First-principles data

DFT (PBEsol) run on Hg2SnGeAs2P2 (C2) finished: ΔHf = 0.02 eV per atom
DFT (PBEsol) run on Ta4AuC3 (P63/mmc) finished: bulk elastic modulus = 278 GPa